When H_i-B_Si in alpha-quartz SiO2 (P3221) (charge 0, C1 symmetry, local vibrational mode: the highest of 7, mainly a stretch of O-H) is calculated with r²SCAN, the ν_anh(0→1) of the uncoupled mode is 3552 cm-1, the anharmonic first-overtone frequency is 6930 cm-1, the anharmonic fundamental frequency with H replaced by D is 2620 cm-1, the anharmonic H/D frequency ratio is 1.356 and the relative anharmonic shift from the harmonic wavenumber is -4.5 %.
When H_i-F_i in wurtzite GaN (charge 0, Cs symmetry, local vibrational mode: the highest of 8, mainly a stretch of N-H) is calculated with r²SCAN, the ν_anh(0→1) of the uncoupled mode is 3417 cm-1, the anharmonic first-overtone frequency is 6698 cm-1, the anharmonic fundamental frequency with H replaced by D is 2516 cm-1, the anharmonic H/D frequency ratio is 1.358 and the relative anharmonic shift from the harmonic wavenumber is -3.9 %.
When H_i-Al_Si in sinoite (Si2N2O) (charge 0, C1 symmetry, local vibrational mode: the highest of 2, mainly a stretch of N-H) is calculated with r²SCAN, the ν_anh(0→1) of the uncoupled mode is 3157 cm-1, the anharmonic first-overtone frequency is 6168 cm-1, the anharmonic fundamental frequency with H replaced by D is 2332 cm-1, the anharmonic H/D frequency ratio is 1.354 and the relative anharmonic shift from the harmonic wavenumber is -4.4 %.
When a H_i center in cubic InP (F-43m) (charge +1, C3v symmetry, local vibrational mode: the highest of 4 found about its light atoms, mainly a stretch of P-H) is calculated with r²SCAN (remark: further local modes may be missing; the neighbours' giving way would lower it by roughly 1%), the ν_anh(0→1) of the uncoupled mode is 2296 cm-1, the anharmonic first-overtone frequency is 4545 cm-1, the anharmonic fundamental frequency with H replaced by D is 1657 cm-1, the anharmonic H/D frequency ratio is 1.386 and the relative anharmonic shift from the harmonic wavenumber is -2.6 %.
When interstitial C next to interstitial H in C (Fd-3m) (charge +1, Cs symmetry, local vibrational mode: the highest of 6 found about its light atoms, mainly a stretch of C-H) is calculated with r²SCAN, the ν_anh(0→1) of the uncoupled mode is 3690 cm-1, the anharmonic first-overtone frequency is 7269 cm-1, the anharmonic fundamental frequency with H replaced by D is 2715 cm-1, the anharmonic H/D frequency ratio is 1.359 and the relative anharmonic shift from the harmonic wavenumber is -2.8 %.
When H_i-B_N in h-BN (at the measured lattice, charge +1, Cs symmetry, local vibrational mode: the highest of 2, mainly a stretch of B-H) is calculated with r²SCAN (remark: the neighbours' giving way would lower it by roughly 3%), the ν_anh(0→1) of the uncoupled mode is 2040 cm-1, the anharmonic first-overtone frequency is 4003 cm-1, the anharmonic fundamental frequency with H replaced by D is 1539 cm-1, the anharmonic H/D frequency ratio is 1.325 and the relative anharmonic shift from the harmonic wavenumber is -3.7 %.
When Si on Ga's site next to interstitial H in CuAu-I ordered InGaAs2 (P-4m2) (In and Ga in alternate (001) planes (the real alloy is mostly random), charge 0, Cs symmetry, local vibrational mode: the highest of 5, mainly a stretch of Si-H) is calculated with r²SCAN (remark: the neighbours' giving way would lower it by roughly 1%), the ν_anh(0→1) of the uncoupled mode is 1859 cm-1, the anharmonic first-overtone frequency is 3632 cm-1, the anharmonic fundamental frequency with H replaced by D is 1352 cm-1, the anharmonic H/D frequency ratio is 1.375 and the relative anharmonic shift from the harmonic wavenumber is -4.5 %.
We ran r²SCAN on a H_i center in ferroelectric orthorhombic HfO2 (charge +1, C1 symmetry, local vibrational mode: the highest of 3, mainly a stretch of O-H) and found that its ν_anh(0→1) of the uncoupled mode is 3380 cm-1, its anharmonic first-overtone frequency is 6564 cm-1, its anharmonic fundamental frequency with H replaced by D is 2495 cm-1, its anharmonic H/D frequency ratio is 1.354 and its relative anharmonic shift from the harmonic wavenumber is -5.2 %.
We ran r²SCAN on N on O's site next to interstitial H in InGaZnO4 (P2/m) (Ga and Zn ordered in rows, charge 0, Cs symmetry, local vibrational mode: the highest of 3, mainly a stretch of N-H) and found that its ν_anh(0→1) of the uncoupled mode is 3384 cm-1, its anharmonic first-overtone frequency is 6639 cm-1, its anharmonic fundamental frequency with H replaced by D is 2488 cm-1, its anharmonic H/D frequency ratio is 1.360 and its relative anharmonic shift from the harmonic wavenumber is -3.7 %.
We ran r²SCAN on H_i-Ag_Zn in wurtzite ZnO (P63mc) (charge 0, Cs symmetry, local vibrational mode: the highest of 4, mainly a stretch of O-H) and found that its ν_anh(0→1) of the uncoupled mode is 3150 cm-1, its anharmonic first-overtone frequency is 6083 cm-1, its anharmonic fundamental frequency with H replaced by D is 2336 cm-1, its anharmonic H/D frequency ratio is 1.348 and its relative anharmonic shift from the harmonic wavenumber is -6.7 %.
We ran r²SCAN on H_i-v_Ga in 3C-GaP (charge 0, C3v symmetry, local vibrational mode: the highest of 2, mainly a stretch of P-H) (remark: a nearby empty level may soften the modes too much) and found that its ν_anh(0→1) of the uncoupled mode is 2276 cm-1, its anharmonic first-overtone frequency is 4431 cm-1, its anharmonic fundamental frequency with H replaced by D is 1658 cm-1, its anharmonic H/D frequency ratio is 1.373 and its relative anharmonic shift from the harmonic wavenumber is -4.8 %.
When H_i-Sb_Ge in α-Ge (at the measured lattice, charge 0, C3v symmetry, local vibrational mode: the highest of 2, mainly a stretch of Ge-H) is calculated with r²SCAN (remark: the cell may be too small), the ν_anh(0→1) of the uncoupled mode is 1643 cm-1, the anharmonic first-overtone frequency is 3202 cm-1, the anharmonic fundamental frequency with H replaced by D is 1185 cm-1, the anharmonic H/D frequency ratio is 1.387 and the relative anharmonic shift from the harmonic wavenumber is -5.0 %.